Computed values

Ge2InNd2 (P4/mbm) by r2SCAN -> R at λ = 450 nm 53 %, R at λ = 550 nm 53 %, R at λ = 633 nm 56 %, R at λ = 650 nm 57 %
Pt3Si2 (Cmcm) by r2SCAN -> bulk modulus K 219 GPa
BiO2SeY (P21/m) by HSE06 -> calculated smallest valence-to-conduction band separation at the same k-point 3.32 eV, calculated band gap in the presence of spin-orbit coupling 2.46 eV, calculated minimum direct band gap with spin-orbit coupling 2.76 eV
Ca(SCN)2·2H2O (Pnma) by r2SCAN+SOC -> spin-orbit-induced spin splitting in the valence band 0.00 meV, valence-band linear Rashba/Dresselhaus spin-splitting coefficient 0.00 eV Å, energy separation of the spin-split conduction bands 0.00 meV, SOC-induced spin-splitting parameter α (conduction band) 0.00 eV Å
FeO8P2Zn (P21/m) by r2SCAN+U -> average volume of zinc atoms by Bader partitioning 8.8 Å³, average volume of iron atoms by Bader partitioning 7.7 Å³, average volume of phosphorus atoms by Bader partitioning 2.8 Å³, average volume of oxygen atoms by Bader partitioning 14.3 Å³
STe (P212121) by r2SCAN+rVV10 -> electron effective mass m* 0.73 m₀
As3Ca2Cu4P (P-4m2) by r2SCAN -> reflectance dip wavelength 600 nm, reflectivity at the dip wavelength 30 %
C4H5N3BrCl (P-1) by r2SCAN -> bandgap (r2SCAN, SOC not included) 2.56 eV